Simulation summary

Calculations on the 13 non-hydroxyl O atoms (those within 4 Å of the defect) at interstitial H (charge +1; as a hydroxyl; nearest metals Zn at 2.2 Å, Ga at 2.5 Å, Zn at 2.5 Å, Zn at 2.9 Å and Ga at 3.0 Å) in amorphous gallium zinc oxide with an atomic Ga:Zn ratio of 1:2 with r2SCAN (remark: not checked against measurements; a learned potential made the glass; without the cell's charged background, about 0.2 eV higher per unit of positive charge) yield a mean initial-state chemical shift in O 1s binding energy with respect to the same sites in the defect-free host of 0.21 eV. Calculations on the 10 O atoms (those within 4 Å of the defect) at interstitial H (charge -1; as H on metal; nearest metals In at 1.9 Å, In at 1.9 Å, In at 2.3 Å, In at 3.0 Å and Zn at 3.6 Å) in amorphous In-Zn oxide (In:Zn = 5:1) with r2SCAN (remark: not checked against measurements; a learned potential made the glass; usually not the lowest form at this charge; without the cell's charged background, about 0.2 eV higher per unit of positive charge) yield a mean initial-state chemical shift in O 1s binding energy with respect to the same sites in the defect-free host of -0.07 eV. Calculations on the 18 non-hydroxyl O atoms (those within 4 Å of the defect) at an O vacancy holding two H (charge +2; as one H on metal and a hydroxyl; the missing O was bonded to 2 In, 1 Ga and 1 Zn; nearest metals Zn at 1.8 Å, Ga at 1.9 Å, In at 2.8 Å, In at 2.8 Å and In at 3.2 Å) in In-Ga-Zn oxide (amorphous, 3:2:1 metal atomic ratio) with r2SCAN (remark: not checked against measurements; a learned potential made the glass; without the cell's charged background, about 0.2 eV higher per unit of positive charge) yield a mean initial-state chemical shift in O 1s binding energy with respect to the same sites in the defect-free host of 0.20 eV. Calculations on the 9 O atoms (those within 4 Å of the defect) at an O vacancy (charge +2; the missing O was bonded to 1 In, 1 Ga and 1 Zn; nearest metals In at 2.1 Å, Zn at 2.3 Å, Ga at 2.6 Å, Ga at 3.7 Å and Ga at 3.9 Å) in In-Ga-Zn oxide (amorphous, 1:2:1 metal atomic ratio) with r2SCAN (remark: not checked against measurements; a learned potential made the glass; without the cell's charged background, about 0.2 eV higher per unit of positive charge) yield a mean initial-state chemical shift in O 1s binding energy with respect to the same sites in the defect-free host of 0.28 eV.